First-principles data

gas-phase dissociative ionization e⁻ + Ni(OH)(Me-amd) → Ni(OH) + Me-amd⁺ (rearranged) + 2 e⁻, Me-amd: N,N'-dimethylacetamidinato by r2SCAN-D4//ωB97X-D3(BJ) (remark: not checked against measurements) => thermodynamic threshold energy at 0 K 12.03 eV
gas-phase DEA reaction SiFCl + e⁻ → SiCl + F⁻ by CCSD(T)//ωB97X-D3(BJ) (remark: not checked against measurements) => thermodynamic threshold energy at 0 K 3.00 eV